Simulation summary

When a ferroelectric Pca2_1 Hf$_{0.5}$Zr$_{0.5}$O$_2$(001) film sandwiched between Mo(110) electrodes under short-circuit conditions (8 cation planes thick, ordered alloy, bcc Mo strained to fit the film, abrupt single-domain model, polarization counted from cubic fluorite, polarized from bottom to top, with one added H atom between cation planes 7 and 8 from the bottom, one per 79 Å², neutral cell, planes counted from the interface that the polarization points away from) is calculated with r2SCAN+rVV10 (remark: not checked against measurements), the local band energy relative to E$_F$ in cation plane 7, with the defect minus without is 0.26 eV and the local band energy relative to E$_F$ in cation plane 8, with the defect minus without is 0.12 eV.